Simulation summary

Task: estimate the rev-vdW-DF2 result for GaCu2ScO4 in P-3m1, trigonal.
Answer: volume 12.0 Å³/atom

Task: estimate the vdW-DF-cx result for NiAs-type BeTe in P63/mmc.
Answer: volume 19.2 Å³/atom

Q: What does DFT (r2SCAN) give for WVGe4 in C2/m, monoclinic?
A: The density is 9.847 g/cm³, the mean distance to the nearest neighbour is 2.653 Å, the lattice constant a is 8.814 Å, the lattice constant b is 3.296 Å, the lattice constant c is 6.574 Å and the β of the conventional cell is 111.9 °.

Q: What does DFT (r2SCAN) give for PtPdCs4H4 in Cmmm, orthorhombic?
A: The volume is 26.7 Å³/atom.